BaSr$_{2}$Ti$_{3}$O$_{9}$ in Cmmm (-1% biaxial strain parallel to (001)) was studied in PBEsol, where its longest distance from Ba to its first shell of neighbours equals 2.804 Å and its strain normal to the (001) plane equals 0.650 %.

YLuCl$_{6}$ in C2 (-1% [100] uniaxial strain) was studied in PBE+D3(BJ), where its calculated smallest direct gap equals 4.679 eV.

KFe$_{2}$As$_{2}$ in I4/mmm (-4.5% [110] uniaxial strain) was studied in MACE-MPA-0 (machine-learned potential), where its volume equals 19.6 Å³/atom.

R8 elemental silicon (-1% biaxial strain parallel to (0001)) was studied in PBEsol, where its lowest optical phonon at the zone centre (negative if imaginary) equals 109.5 cm⁻¹.

Within r2SCAN+rVV10, WSnS$_{4}$ in Pmma (-0.5% [010] uniaxial strain) (remark: doubtful: it relaxed to a cell whose proportions differ from the given one's by over 8%) is found to have a volume of 21.1 Å³/atom.

Within PBEsol, CeAgSn in P6$_{3}$mc is found to have a largest spin moment on one atom of 0.860 μB.

A two-dimensional crystal of FeBi$_{2}$Se$_{4}$ was studied in revPBE, where its density of states within about 0.2 eV of the Fermi level equals 0.463 states/eV per atom, its spin polarisation near the Fermi level equals -87.13 % and its largest spin moment on one atom equals 3.282 μB.

In4P3As in Amm2 was studied in HSE06, where its calculated smallest direct gap equals 0.869 eV.

TaC in P-62m (on the lattice of TaN) was studied in PET-OMat-S (machine-learned potential), where its bulk modulus equals 327 GPa. Experiment gives unstrained TaC (Fm-3m) a bulk modulus of 330 GPa.

Within LAK, NbW$_{3}$Se$_{8}$ in P$\bar{6}$m2 (+1% biaxial strain parallel to (0001)) is found to have a density of states within about 0.4 eV of the Fermi level of 0.217 states/eV per atom.

Within HSE06, Pb$_{2}$HgCl$_{6}$ in I4/mmm is found to have a calculated smallest direct gap of 3.121 eV.

Within PET-OMat-S (machine-learned potential), SrCu$_{2}$O$_{3}$ in Cmmm is found to have a volume of 13.7 Å³/atom.